First-principles data

Crystal, Case, Theory, Result
second intermediate in the aqueous cleavage of the Ge-N bond of GeF3-NH2 (a cluster model of the oxidised surface of a nitride of Ge) by H3PO4, "3 further explicit waters, etchant at 1 mol/L, associative path; at this point: adduct", B3LYP-D4/C-PCM, Ge–N distance to the leaving group 1.985 Å
third intermediate in the aqueous cleavage of the Ge-N bond of GeF3-NHGe(OH)3 (a cluster model of the oxidised surface of a nitride of Ge) by acid hydrolysis with H3O⁺, "3 further explicit waters, etchant at 1 mol/L, associative path; at this point: adduct", B3LYP-D4/C-PCM, Ge–N distance to the leaving group 2.018 Å; Ge–O distance to the incoming group 1.802 Å; angle subtended at the central atom by the added group and the leaving group 89 deg